Computed values

According to DFT-LDA, neutral H in an interstitial position (Hᵢ) in Pb₇Se₃Te₄ (space group #8) (pure-element reservoirs, 42-atom supercell) (remark: doubtful: it includes the strain energy of another functional's geometry) has a formation energy E_f of 1.09 eV.
At the vdW-DF-cx level, a neutral vacant Pt site (Va_Pt) (site 3 of 3) in SrPt₃ (space group #166) (36-atom host supercell, Pt-rich regime) (remark: doubtful: it includes the strain energy of another functional's geometry) shows a formation energy E_f of 2.07 eV.